At the r2SCAN level, Zr26Pd21Cu5Sn26 [R3] shows a magnetic moment per atom of 0.00 μB/atom.
According to HSEsol, RaCd18Zn17Se35S [Cm, No. 8] has a magnetic moment per atom of 0.00 μB/atom.
At the r2SCAN level, Zr2AsSe [P63/mmc, No. 194] shows a magnetic moment per atom of 0.00 μB/atom.
At the HSEsol level, BeSi4O9 [C2, No. 5] shows a magnetic moment per atom of 0.00 μB/atom.
According to r2SCAN, Zr3O3N2 [P-1, No. 2] has a magnetic moment per atom of 0.00 μB/atom.
According to r2SCAN, ThTiN2 [Pnma] has a magnetic moment per atom of 0.00 μB/atom.
At the r2SCAN+rVV10 level, Ba2PaAs3 [C2/m] shows a magnetic moment per atom of 0.00 μB/atom.
At the r2SCAN level, NaCaAu2As2 [P-6m2, No. 187] shows a magnetic moment per atom of 0.00 μB/atom.
At the r2SCAN level, La3InHf5Se3S10 [C2/m, No. 12] shows a magnetic moment per atom of 0.00 μB/atom.
At the HSE06 level, Zr2SnO6 [P42/mnm] shows a magnetic moment per atom of 0.00 μB/atom.
According to r2SCAN, Pd5B2 [P-3m1] has a magnetic moment per atom of 0.00 μB/atom.
According to r2SCAN, ScNi2P2 [P-3m1, No. 164] has a magnetic moment per atom of 0.00 μB/atom.
At the r2SCAN level, Hg2Ir2O7 [Fd-3m, No. 227] (remark: the magnetic order is undecided) shows a magnetic moment per atom of 0.11 μB/atom.
At the r2SCAN+U level, MnTa(PO4)3 [R-3] shows a magnetic moment per atom of 0.00 μB/atom.
At the r2SCAN level, Ag2Te3O8 [P212121, No. 19] shows a magnetic moment per atom of 0.00 μB/atom.
According to r2SCAN, Sc2FeIr [Fm-3m, No. 225] has a magnetic moment per atom of 0.00 μB/atom.
According to r2SCAN+rVV10, orthorhombic CdSnN2 has a magnetic moment per atom of 0.00 μB/atom.
According to r2SCAN, Mn2BiTe [Pmma] has a magnetic moment per atom of 0.00 μB/atom.
At the r2SCAN+rVV10 level, Ba3Ag2O2 [Pnma, No. 62] shows a magnetic moment per atom of 0.00 μB/atom.
At the r2SCAN level, CsGdRu4Si4 [P4/mmm] (remark: the magnetic order is undecided) shows a magnetic moment per atom of 0.00 μB/atom.
At the r2SCAN level, CaSiF6 [P63/m, No. 176] shows a magnetic moment per atom of 0.00 μB/atom.
According to r2SCAN+rVV10, MgInPTe [Pmn21] has a magnetic moment per atom of 0.00 μB/atom.
At the r2SCAN level, Mg2SnGe5Se12 [P312, No. 149] shows a magnetic moment per atom of 0.00 μB/atom.
At the r2SCAN level, Ti2Ge2N [R-3m] shows a magnetic moment per atom of 0.00 μB/atom.
According to r2SCAN+rVV10, Cs9Ag3As2I6 [R-3m, No. 166] has a magnetic moment per atom of 0.00 μB/atom.
According to r2SCAN, BaSc6Ir6Al2Sb2 [P-4m2] has a magnetic moment per atom of 0.00 μB/atom.
According to r2SCAN, Ni2RhO6 [P42/mnm, No. 136] (remark: the magnetic order is undecided) has a magnetic moment per atom of 0.31 μB/atom.
According to r2SCAN, Mg3Zn7Te2O16 [C2221, No. 20] has a magnetic moment per atom of 0.00 μB/atom.
At the r2SCAN level, NaBa2BiSe [P63/mmc, No. 194] shows a magnetic moment per atom of 0.00 μB/atom.
At the r2SCAN level, Nd6GeV5O24 [Imm2, No. 44] (remark: 4f moments left out; the magnetic order is undecided) shows a magnetic moment per atom of 0.03 μB/atom.
At the r2SCAN level, Ti2FeHg2 [I4/mmm, No. 139] shows a magnetic moment per atom of 0.00 μB/atom.
According to r2SCAN, Li2C2 [Cmce, No. 64] has a magnetic moment per atom of 0.00 μB/atom.